Simulation summary

Formula & Symmetry & Theory & Result \\
\hline
CsMnP$_6$O$_{18}$ & P$\bar{1}$, no. 2 & r²SCAN+U & average partial charge on cesium by Bader partitioning 0.95 e; average partial charge on manganese by Bader partitioning 2.15 e; average partial charge on phosphorus by Bader partitioning 3.86 e; average partial charge on oxygen by Bader partitioning -1.46 e \\
PdInTe$_4$ & C2/m, no. 12 & r²SCAN+rVV10 & mean atoms-in-molecules (AIM) basin volume for Pd 18.7 Å3; mean atoms-in-molecules (AIM) basin volume for In 20.1 Å3; mean atoms-in-molecules (AIM) basin volume for Te 31.3 Å3 \\
AuBi & Cmcm & r²SCAN & interband imaginary permittivity ε″ at 0.5 eV 61; interband imaginary permittivity ε″ at 0.75 eV 44; interband imaginary permittivity ε″ at 1 eV 29; interband imaginary permittivity ε″ at 1.25 eV 24; interband imaginary permittivity ε″ at 1.5 eV 28; interband imaginary permittivity ε″ at 2 eV 21 \\
NaTa$_3$O$_8$ & Ibam, no. 72 & r²SCAN & mean atoms-in-molecules (AIM) basin volume for Na 8.7 Å3; mean atoms-in-molecules (AIM) basin volume for Ta 8.8 Å3; mean atoms-in-molecules (AIM) basin volume for O 12.2 Å3 \\
Er$_2$FeC$_4$ & Ibam, no. 72 & r²SCAN & net magnetisation without the 4f contribution 0.00 μB per formula unit \\
Ba$_2$Pd$_4$CuSb$_3$ & P$\bar{4}$m2, no. 115 & r²SCAN & calculated electronic band gap E$_g$ with SOC included 0.00 eV \\
Na$_3$RuBr$_7$ & Cm, no. 8 & r²SCAN+rVV10 & EFG tensor eigenvalue V$_{zz}$ for Ru 18.9 ×10²¹ V/m²; electric field gradient asymmetry η at the ruthenium nucleus 0.22; magnitude of e²qQ/h at the Ru site 210 MHz; highest Ru NQR frequency 62.5 MHz \\
Y$_3$IrGe$_3$ & C2/m, no. 12 & r²SCAN & unscreened Drude plasma energy 2.55 eV; smallest eigenvalue of the unscreened plasma frequency tensor 1.98 eV; lowest plasmon frequency 15.92 eV; opaque-surface solar absorptance α$_{sol}$ 51 %; T$_{vis}$ of a 10 nm film 33 %; width of the hyperbolic frequency range 0.00 eV \\
HfTiFe$_2$Co$_2$Al$_2$ & P$\bar{4}$m2, no. 115 & r²SCAN & number of electrons in occupied 3d states per Co atom 7.9; occupied Co 3d band centre relative to the VBM -1.94 eV; number of electrons in occupied 3p states per Al atom 2.5; occupied Al 3p band centre relative to the VBM -3.22 eV \\
Sr$_3$Sb$_4$ & Fdd2, no. 43 & r²SCAN+rVV10 & V/N 34.5 Å3/atom \\
BaSr$_4$InAl$_5$ & P$\bar{6}$m2, no. 187 & r²SCAN & EFG tensor eigenvalue V$_{zz}$ for Ba -7.11 ×10²¹ V/m²; electric field gradient asymmetry η at the barium nucleus 0.00; magnitude of e²qQ/h at the Ba site 40.5 MHz; highest Ba NQR frequency 20.3 MHz \\
Ag$_3$ClF$_2$ & Pmmn, no. 59 & r²SCAN shifted to the HSE06 gap & refractive index for 589 nm light polarised parallel to the a-axis 2.10; refractive index at 589 nm for light polarized along b 2.10; refractive index at 589 nm for light polarized along c 2.08 \\